DFT results

| formula | symmetry | system | measured | theory | remark | result |
|---|---|---|---|---|---|---|
| LiLa2SbO6 | P21/c | (010) surface, 8.6 Å film | - | HSEsol+SOC | - | VBM depth below vacuum 6.53 eV |
| trigonal In₃RhIrTi₃ | P3 | platinum-on-rhodium substitution, 1 of 6 replaced | - | PET-OMat-S (machine-learned potential) | - | substitutional energy -0.37 eV |
| orthorhombic InAl₅P₂As₃Sb | Pmm2 | - | - | PET-OMAD-S (machine-learned potential) | - | E_form -0.36 eV/atom |
| SrInBi2 | P4/mmm | neutral O interstitial, 32-atom cell | - | DFT-HSE06 | - | electronic density of states near the Fermi level (within about 0.4 eV) 0.400 states/eV per atom |
| rhombohedral LaAlO3 | R-3c | Ru substituting for Al, 7.14% Ru | undoped LaAlO3 (perovskite, R-3c): band gap 5.6 eV | DFT-r2SCAN | doubtful: the run may have ended in a false, metastable or unconverged electronic or spin state | calculated widest band gap in the vicinity of the Fermi level 2.151 eV; calculated energy separation between the highest filled and lowest empty states 0.000 eV |
| ZnTa₈ | - | (110) thin film, thickness ≈ 14 Å | - | DFT (LDA) | - | electronic density of states near the Fermi level (within about 0.2 eV) 0.951 states/eV per atom |
| monoclinic SbTeSe | C2/m | (100)-oriented surface, film thickness 18.8 Å | - | HSE12s | - | calculated bandgap energy 0.00 eV |
| cubic AlKFr₂Cl₆ | Fm3̄m | - | - | GAM | doubtful: it includes the strain energy of another functional's geometry | E_form -1.69 eV/atom |
| monoclinic Ir₆Hf₅Mg | C2/m | ruthenium-on-iridium substitution (next to 6 Hf, 4 Ir and 2 Mg), 1 of 12 replaced | - | MACE-MPA-0 (machine-learned potential) | - | substitutional energy 0.30 eV |
| tetragonal Pd₅FeSb | P4/mmm | cobalt-on-iron substitution, 1 of 4 replaced | - | DFT-PBEsol | - | a-axis lattice constant 3.907 Å; cell parameter along the c axis 7.328 Å; ⟨d⟩ from the doped site to its 12 NNs 2.718 Å; relative change in volume per atom -0.230 % |
| tetragonal CaSr₄B₃PN₅ | P4/mmm | dopants close together | - | BEEF-vdW | doubtful: it includes the strain energy of another functional's geometry | binding energy E_b of the defect pair (negative for attraction) 1.668 eV |
| monoclinic TaVO₄ | C2/m | neutral fluorine in an interstitial position, 36 atoms/cell | - | DFT-HSE06 | - | largest displacement magnitude among host-lattice atoms 0.636 Å |